Computed values

amorphous In-Ga-Zn oxide (In:Ga:Zn = 10:1:1), O atom (bonded to 3 In and 1 Zn; 3.07 Å from the defect) at an O vacancy with one H 2.5 Å away (charge -1; as H on metal; the missing O was bonded to 3 In and 1 Ga; the metals nearest to the vacant site are Ga at 1.6 Å, In at 2.1 Å, In at 2.2 Å, In at 2.4 Å and In at 3.6 Å) by LAK on r²SCAN geometries (remark: such values missed their lab check; a learned potential made the glass; the structure isn't a minimum in HSE06; metals trap two of the electrons, and in HSE06 such forms are almost never as stable as charge +1) → electric quadrupole coupling constant C_Q of the O-17 nucleus 3.15 MHz
TiSi2 [Fddd], free-standing 2.98 nm thick (001) film, with a the shortest axis and c the longest, 14 atomic layers, with 5.1 H atoms/nm² adsorbed in an ordered layer on the top face, 300 K, current along [1-10] by RPBE on rescaled r²SCAN geometries (remark: not checked against measurements) → ballistic conductance per unit width for a Fermi level shift of -0.2 eV 19.7 G₀/nm, ballistic conductance per unit width for a Fermi level shift of -0.1 eV 18.6 G₀/nm, ballistic conductance per unit width for a Fermi level shift of +0.1 eV 17.1 G₀/nm, ballistic conductance per unit width for a Fermi level shift of +0.2 eV 17.6 G₀/nm
exchange reaction Ni(CH3)Cl(g) + Al(CH3)3(g) → Ni(CH3)2(g) + Al(CH3)2Cl(g) by ωB97X-D3(BJ) (remark: a ground state's spin is unsure) → entropy of reaction at 298 K and 1 bar 2.0 J/(mol K), ZPE contribution to the enthalpy of reaction 0.5 kJ/mol
ruthenium aluminide [Pm-3m], titanium diffusing by the vacancy mechanism, Ti substituting for Ru together with an Ru vacancy as the initial state, whose lowest-energy solute-vacancy complex places Ti on an Al site by PBEsol on r²SCAN geometries (remark: not checked against measurements; an upper bound; activation energies built on it missed their lab check) → migration barrier in all three dimensions 2.60 eV, energy of the highest solute–vacancy exchange transition state above the lowest-energy solute–vacancy pair 1.80 eV